First-principles data

Task: estimate the HSE06 result for ZnGa2S4 (R-3m).
Answer: computed E_g (direct) 2.30 eV and computed energy gap including spin-orbit interaction 2.15 eV

Q: What does HSE06 give for BaSrAmSbO6 (P-1)?
A: The computed E_g (direct) is 3.02 eV.

Q: What does HSE06 give for RbOsF6 (R-3m)?
A: The computed E_g (direct) is 3.83 eV.

Task: estimate the HSE06 result for YTiTaO6 (P-31c).
Answer: computed E_g (direct) 5.12 eV, computed energy gap including spin-orbit interaction 5.08 eV and computed E_g^dir (with SOC) 5.12 eV